## Pa₂S₅ [C2/c]
HSE06 results
theoretical direct gap Eg^dir: 1.06 eV
theoretical fundamental gap including spin–orbit effects: 0.94 eV
theoretical direct band gap with SOC: 0.94 eV

## CsH₂NaPd [I4mm]
HSE06 results
theoretical direct gap Eg^dir: 1.61 eV
theoretical fundamental gap including spin–orbit effects: 0.79 eV

## BrClNa₂ [R-3m]
HSE06 results
theoretical direct gap Eg^dir: 5.53 eV
theoretical fundamental gap including spin–orbit effects: 5.35 eV
theoretical direct band gap with SOC: 5.35 eV

## As₂Ga₂Sr [P2/m]
HSE06 results
theoretical direct gap Eg^dir: 0.83 eV
theoretical fundamental gap including spin–orbit effects: 0.82 eV

## NiO₂Rb₃ [P4₁2₁2]
HSE06 results
theoretical direct gap Eg^dir: 2.77 eV

## K7Au5O2 [Immm]
r2SCAN results
theoretical direct gap Eg^dir: 0.97 eV
theoretical fundamental gap including spin–orbit effects: 0.79 eV

## As₃CsO₈ [C2/c]
HSE06 results
theoretical direct gap Eg^dir: 4.60 eV
theoretical fundamental gap including spin–orbit effects: 4.61 eV

## C₁₈H₂₆CuN₄O₄S₂ [P-1]
HSE06 results
theoretical direct gap Eg^dir: 3.92 eV

## C14H12ClNO2S [P-1]
HSE06 results
theoretical direct gap Eg^dir: 4.09 eV
theoretical fundamental gap including spin–orbit effects: 3.97 eV

## K3LuCl6 [R-3]
HSE06 results
theoretical direct gap Eg^dir: 6.67 eV
theoretical fundamental gap including spin–orbit effects: 6.64 eV

## K7CaLu2B15O30 [R32]
HSE06 results
theoretical direct gap Eg^dir: 6.23 eV
theoretical fundamental gap including spin–orbit effects: 6.18 eV
theoretical direct band gap with SOC: 6.21 eV

## Cd₂P₂Ra [P-3m1]
r2SCAN+rVV10 results
theoretical direct gap Eg^dir: 0.96 eV
theoretical fundamental gap including spin–orbit effects: 0.93 eV